Calculated properties

| Formula | Symmetry | Case | experiment | Theory | Remark | Result |
|---|---|---|---|---|---|---|
| PdZrWSe6 | - | Sb substituting for Se (site 4 of 6) in a sheet, 1 in 18 | - | HSE06 | doubtful: the cell isn't fully relaxed | near-Fermi-level density of states (DOS, window half-width ≈ 0.4 eV) 0.203 states/eV per atom |
| Cd2HgZnTe4 | R3m, no. 160 | point defect Ga_Hg, 1-in-4 replacement | - | PBEsol | - | substitutional energy 0.27 eV |
| Zr3Ga7 | C2/m, no. 12 | - | - | PBEsol | - | heat of formation -0.59 eV per atom |
| BaAg2HfSe4 | I222, no. 23 | (010) surface, film 11.4 angstroms in thickness | - | PET-MAD-S 1.6 (machine-learned potential) | - | surface energy γ 0.26 J/m^2 |
| Ag5Sn | R32, no. 155 | point defect Pb_Sn, with 12.5% lead | - | r2SCAN | - | near-Fermi-level density of states (DOS, window half-width ≈ 0.4 eV) 0.262 states/eV per atom |
| CaNi4Sn2 | I4/mcm, no. 140 | (101) surface, film 10.9 angstroms in thickness | - | CHGNet 0.3.0 (machine-learned potential) | - | surface energy γ 0.91 J/m^2 |
| Sn3Si4C3 | Cm, no. 8 | point defect V_Sn× (site 1 of 3), 30-atom supercell, referenced to the pure elements | - | r2SCAN | doubtful: a label or description may not fit the structure that was computed | formation enthalpy -1.20 eV |
| MoCo2Al | Fm-3m, no. 225 | (110) surface, film 6.2 angstroms in thickness | - | HSE06 | - | near-Fermi-level density of states (DOS, window half-width ≈ 0.2 eV) 0.474 states/eV per atom; spin polarization P close to the Fermi level -7.04 %; highest spin magnetic moment among all atomic sites 1.805 μ_B |
| Hf4CoBi2 | I4/mcm, no. 140 | - | - | r2SCAN | - | near-Fermi-level density of states (DOS, window half-width ≈ 0.4 eV) 0.678 states/eV per atom |
| G-phase MnAl12 | - | point defect Tl_Al, with 8.33% thallium | - | r2SCAN | - | near-Fermi-level density of states (DOS, window half-width ≈ 0.4 eV) 0.296 states/eV per atom |
| TaMoReSe6 | - | point defect Br_Se (next to 1 Mo and 2 Re) in a sheet, 1-in-18 replacement | - | HSE06 | - | computed maximum bandgap in the neighbourhood of the Fermi energy 0.925 eV; computed HOMO-LUMO energy gap ΔEHL 0.925 eV; net μ_spin per cell 1 μ_B; highest spin magnetic moment among all atomic sites 0.426 μ_B |
| BaWN3 | C2/m | (010) surface, 7.7 Å film | - | HSE06 | - | computed band gap 1.73 eV |
| Sr3Al2Ge4 | C2/m, no. 12 | (110) surface, film 3.9 angstroms in thickness | - | HSE12 | - | conduction band minimum below the vacuum level 2.38 eV |
| MgYPt2 | P4/mmm | - | - | HSE12+SOC | - | near-Fermi-level density of states (DOS, window half-width ≈ 0.2 eV) 0.189 states/eV per atom |
| Cd5Hg3Se6Te2 | P1, no. 1 | point defect V_Te× (next to 2 Cd and 2 Hg), supercell of 32 atoms | - | HSEsol | - | computed maximum bandgap in the neighbourhood of the Fermi energy 1.300 eV; computed HOMO-LUMO energy gap ΔEHL 1.300 eV |
| LiCdInSe3 | Cm | (010) surface, 10.5 Å film | - | r2SCAN | - | IP 6.11 eV |
| Rh2CuAl8 | C2/m, no. 12 | point defect V_Rh×, 33-atom supercell, referenced to the pure elements | - | HSE06 | doubtful: it includes the strain energy of another functional's geometry | formation enthalpy 4.24 eV |
| ZnAl2O4 spinel | Fd-3m | Re substituting for Zn, 1 in 8 | - | r2SCAN | doubtful: a missing or small moment may come from starting with too little spin, or none | net μ_spin per cell 0.925 μ_B; highest spin magnetic moment among all atomic sites 0.652 μ_B |
| silver gallium telluride | I-42d, no. 122 | - | band gap = 1.32 eV (chalcopyrite, 300 K) | HISS | - | computed maximum bandgap in the neighbourhood of the Fermi energy 1.523 eV; computed HOMO-LUMO energy gap ΔEHL 1.523 eV |
| Hf2S3Se | P3m1 | V substituting for Hf (site 4 of 4), 1 in 12 | - | B3LYP | doubtful | computed maximum bandgap in the neighbourhood of the Fermi energy 0.523 eV |
| LuIr3B2 | P6/mmm, no. 191 | - | - | PBEsol | - | near-Fermi-level density of states (DOS, window half-width ≈ 0.4 eV) 0.325 states/eV per atom |
| CaScNi2Al4 | Amm2, no. 38 | (010) surface, film 4.0 angstroms in thickness | - | HISS | - | near-Fermi-level density of states (DOS, window half-width ≈ 0.2 eV) 0.529 states/eV per atom |
| La2Cu2O5 | Pbam, no. 55 | point defect Y_La, 1-in-8 replacement | - | r²SCAN+SOC | - | substitutional energy 0.15 eV |
| Sc2TiZn3 | P4/mmm, no. 123 | (110) surface, film 13.7 angstroms in thickness | - | HSE06 | - | computed band gap 0.00 eV |